SnPb<sub>5</sub>Se<sub>3</sub>TeS<sub>2</sub> (Cm, #8) | GGA-PBEsol | average Pb-site bond length (6 nearest neighbors) 3.049 Å
PbScAuSe<sub>3</sub> (P2<sub>1</sub>/m, #11) | r²SCAN | average Pb-site bond length (6 nearest neighbors) 3.143 Å
PbClI (C2/m, #12) | rev-vdW-DF2 | average Pb-site bond length (6 nearest neighbors) 3.080 Å
PbGe<sub>2</sub>SeTe<sub>2</sub> (Cm, #8) | r²SCAN | average Pb-site bond length (6 nearest neighbors) 3.137 Å
Pb<sub>2</sub>Ge<sub>4</sub>SeTe<sub>5</sub> (C2/m, #12) | GGA-PBEsol | average Pb-site bond length (6 nearest neighbors) 3.111 Å
PbTeS<sub>4</sub> (P2/m, #10) | r²SCAN+D3(BJ) | average Pb-site bond length (6 nearest neighbors) 2.698 Å
SnPb5S6 (P2/m) | r²SCAN | average Pb-site bond length (6 nearest neighbors) 2.982 Å